DFT results

amorphous SiO2 surface at a coverage of 4.1 Si-CH3 groups per nm², C atom (bonded to 2 H, O and C; one of 4 alike) of intact adsorbed Hf(OEt)4, at a coverage of 0.34/nm² by r2SCAN ΔSCF on r2SCAN+rVV10 geometries (remark: not checked against measurements; one small patch, and a learned potential made the glass) → core-level C 1s binding-energy shift (relative to C bonded to 2 H, O and C in gaseous Hf(OEt)4) -0.93 eV, initial-state part of the C 1s shift (relative to C bonded to 2 H, O and C in gaseous Hf(OEt)4) -0.26 eV, final-state (screening) part of the C 1s shift (relative to C bonded to 2 H, O and C in gaseous Hf(OEt)4) -0.67 eV
(-111)-oriented monoclinic HfO2 with a hydroxylated surface holding 2.3 terminal OH, 2.3 bridged OH and 2.3 H2O per square nanometre, C atom (in C2H6Ga; bonded to 3 H and Ga; one of 2 alike) of the adsorbed product of the step O-H* + GaMe3 → O-GaMe2* + CH4, at a coverage of 0.76/nm² by r2SCAN ΔSCF on r2SCAN+rVV10 geometries (remark: not checked against measurements; the product may have lower forms) → C 1s XPS chemical shift vs. gas-phase Ga(CH3)3 (C bonded to 3 H and Ga) -0.94 eV, initial-state C 1s CLS vs. C bonded to 3 H and Ga in gas-phase GaMe3 -0.07 eV, final-state (screening) contribution to the C 1s core-level shift relative to C bonded to 3 H and Ga in gaseous GaMe3 -0.87 eV